DFT results

1. the reaction CH3C(C)C(CC)CHCHCC* → CH3C(C)C(C)CHCHCC* + C* on Ru(0001): RPBE//rev-vdW-DF2 activation barrier from the adsorbed reactant 0.55 eV
2. the reaction N2H4* → 2 NH2* on Mo(110) precovered with 10.7 F per nm², 1.12 nm² cell: RPBE//rev-vdW-DF2 (remark: the layer has a lower arrangement that the search missed) activation barrier from the adsorbed reactant 0.88 eV, reverse activation barrier from the separately adsorbed products 2.66 eV, energy of the transition state less that on the clean surface, both relative to the gas 0.17 eV